Boltzmann equation in r²SCAN predicts that GaAl3N4 (Pm, monoclinic) has a share of the lattice thermal conductivity that is tunnelling between modes in r2SCAN at 300 K of 0.00 %, a ratio of the best direction's lattice thermal conductivity to the worst's at 300 K by the Boltzmann equation in r2SCAN of 1.42, a lattice thermal conductivity in its worst direction at 300 K by the Boltzmann equation in r2SCAN of 123.05 W/(m K), a mean width of the phonons, as a share of their frequency, in r2SCAN at 300 K of 0.2 % and a mean lattice thermal conductivity at 300 K by the Boltzmann equation in r2SCAN of 142.88 W/(m K).
Boltzmann equation in r²SCAN gives Cu3Mg2SbO6 (R-3c) a share of the lattice thermal conductivity that is tunnelling between modes in r2SCAN at 300 K of 3.00 %, a ratio of the best direction's lattice thermal conductivity to the worst's at 300 K by the Boltzmann equation in r2SCAN of 1.23, a lattice thermal conductivity in its worst direction at 300 K by the Boltzmann equation in r2SCAN of 14.37 W/(m K), a mean width of the phonons, as a share of their frequency, in r2SCAN at 300 K of 1.1 % and a mean lattice thermal conductivity at 300 K by the Boltzmann equation in r2SCAN of 15.47 W/(m K).
Boltzmann equation in r²SCAN gives Mg2CdV2O8 (P2_1/c, monoclinic) a share of the lattice thermal conductivity that is tunnelling between modes in r2SCAN at 300 K of 19 %, a ratio of the best direction's lattice thermal conductivity to the worst's at 300 K by the Boltzmann equation in r2SCAN of 1.48, a lattice thermal conductivity in its worst direction at 300 K by the Boltzmann equation in r2SCAN of 2.10 W/(m K), a mean width of the phonons, as a share of their frequency, in r2SCAN at 300 K of 3.7 % and a mean lattice thermal conductivity at 300 K by the Boltzmann equation in r2SCAN of 2.45 W/(m K).
Boltzmann equation in r²SCAN predicts that TlAl3Te5 (P213) has a share of the lattice thermal conductivity that is tunnelling between modes in r2SCAN at 300 K of 24 %, a ratio of the best direction's lattice thermal conductivity to the worst's at 300 K by the Boltzmann equation in r2SCAN of 1.00, a lattice thermal conductivity in its worst direction at 300 K by the Boltzmann equation in r2SCAN of 0.52 W/(m K), a mean width of the phonons, as a share of their frequency, in r2SCAN at 300 K of 1.9 % and a mean lattice thermal conductivity at 300 K by the Boltzmann equation in r2SCAN of 0.52 W/(m K).